formula  case  method  remark  result
amorphous InGaZnO4  O atom (neighbours Ga at 1.88 Å (which has 5 O), Zn at 1.93 Å (5 O), In at 2.13 Å (6 O)), defect-free, quenched sample 7, 1 eV broadening, energy scale calibrated to ZnO's measured peak  r2SCAN with half a core hole  not checked against measurements; a learned potential made the glass  O K-edge σ_abs at peak 1 of 4 0.90 Mb; oxygen K-edge photoabsorption cross section at peak 2 of 4 0.84 Mb; O K-edge XANES peak cross-section (peak 3 of 4) 0.83 Mb; O K-edge XAS peak cross-section (peak 4 of 4) 0.48 Mb
a-InGaZnO (In:Ga:Zn = 3:1:2)  O atom (neighbours Zn at 1.90 Å (which has 4 O), In at 2.03 Å (6 O), In at 2.05 Å (6 O)), defect-free, quenched sample 4, rearranged to a lower-energy structure, broadened by 1 eV, energy axis aligned to the experimental ZnO peak  r2SCAN with a full core hole  not checked against measurements; a learned potential made the glass  O K-edge σ_abs at peak 1 of 2 0.98 Mb; oxygen K-edge photoabsorption cross section at peak 2 of 2 0.88 Mb
a-InGaZnO (In:Ga:Zn = 3:1:1)  O atom (of a hydroxyl; neighbours In at 2.24 Å (which has 5 O), In at 2.33 Å (6 O), In at 2.37 Å (6 O), Zn at 2.49 Å (5 O); H at 0.972 Å; 0.97 Å from the defect) at interstitial H (charge +1; as a hydroxyl; nearest metals Zn at 2.5 Å, In at 2.7 Å, Zn at 2.7 Å, In at 2.8 Å and Zn at 2.8 Å), smeared by 1 eV, energy axis anchored to the peak position measured for ZnO  LAK with a full core hole on r2SCAN geometries  not checked against measurements; a learned potential made the glass  O K-edge σ_abs at peak 1 of 2 1.36 Mb; oxygen K-edge photoabsorption cross section at peak 2 of 2 0.91 Mb
a-InGaZnO (In:Ga:Zn = 10:1:1)  O atom (neighbours Ga at 1.87 Å (which has 4 O), In at 2.09 Å (5 O), In at 2.10 Å (4 O); 2.35 Å from the defect) at an O vacancy (charge 0; the missing O was bonded to 3 In; nearest metals In at 1.7 Å, In at 2.1 Å, In at 2.1 Å, In at 3.1 Å and In at 3.6 Å), smeared by 1 eV, energy axis anchored to the peak position measured for ZnO  LAK with a full core hole on r2SCAN geometries  not checked against measurements; a learned potential made the glass  O K-edge peak absorption cross section (single peak) 0.96 Mb
a-InGaZnO (In:Ga:Zn = 1:1:2)  O atom (neighbours Ga at 1.89 Å (which has 4 O), Zn at 1.97 Å (4 O), Zn at 2.01 Å (4 O), Zn at 2.04 Å (4 O); 2.21 Å from the defect) at an O vacancy (charge +2; the missing O was bonded to 2 Ga and 1 Zn; nearest metals Ga at 1.7 Å, Zn at 1.9 Å, Ga at 1.9 Å, Zn at 3.3 Å and In at 3.3 Å), smeared by 1 eV, energy axis anchored to the peak position measured for ZnO  r2SCAN with half a core hole  not checked against measurements; a learned potential made the glass; the structure isn't a minimum in HSE06; includes a lasting rearrangement of the glass  O K-edge σ_abs at peak 1 of 3 1.45 Mb; oxygen K-edge photoabsorption cross section at peak 2 of 3 1.28 Mb; O K-edge XANES peak cross-section (peak 3 of 3) 0.46 Mb
amorphous In-Ga-Zn oxide (In:Ga:Zn = 4:2:3)  O atom (neighbours Ga at 1.90 Å (which has 5 O), Ga at 1.93 Å (5 O), Zn at 1.95 Å (4 O), In at 2.28 Å (6 O)), defect-free, quenched sample 1, 1 eV broadening, energy scale calibrated to ZnO's measured peak  r2SCAN with a full core hole  not checked against measurements; a learned potential made the glass  O K-edge σ_abs at peak 1 of 2 1.18 Mb; oxygen K-edge photoabsorption cross section at peak 2 of 2 0.98 Mb
a-InGaZnO (In:Ga:Zn = 2:1:2)  O atom (neighbours Ga at 1.86 Å (which has 4 O), Ga at 2.04 Å (5 O), Zn at 2.12 Å (4 O), In at 2.24 Å (6 O)), defect-free quenched configuration #2, spectral broadening 1 eV, measured ZnO peak used as the energy calibration standard  r2SCAN with half a core hole  not checked against measurements; a learned potential made the glass  O K-edge σ_abs at peak 1 of 2 1.37 Mb; oxygen K-edge photoabsorption cross section at peak 2 of 2 0.64 Mb
a-InGaZnO (In:Ga:Zn = 1:2:1)  O atom (neighbours Zn at 1.96 Å (which has 4 O), In at 2.10 Å (5 O), Ga at 2.14 Å (5 O), In at 2.16 Å (6 O)), defect-free quenched configuration #2, spectral broadening 1 eV, measured ZnO peak used as the energy calibration standard  LAK with a full core hole on r2SCAN geometries  not checked against measurements; a learned potential made the glass  O K-edge σ_abs at peak 1 of 2 0.99 Mb; oxygen K-edge photoabsorption cross section at peak 2 of 2 0.82 Mb